Computed values

Calculations on the reaction Ru(acac)2(CO)2 → Ru(acac)2(CO)* + CO (Ru(acac)2(CO)2 = bis(acetylacetonato)dicarbonylruthenium) at a full inhibitor layer of (dimethylamino)trimethylsilane (bound by SiMe3(NMe2) + H* → SiC3H9* + C2H7N; 2.8 per nm²), less one molecule per cell, on amorphous SiO2 with 4.1 OH per 100 Å² of surface (in-plane cell area 1.45 nm²) with optB88-vdW//r²SCAN+rVV10 (remark: not checked against measurements; an unconfirmed saddle; one patch of a glass that a learned potential made; the slab has a lower form) yield a transition-state energy relative to the separated reactants of 0.98 eV and an inhibitor-induced shift in transition-state energy (inhibited minus uninhibited surface, each at its best site) of 0.51 eV.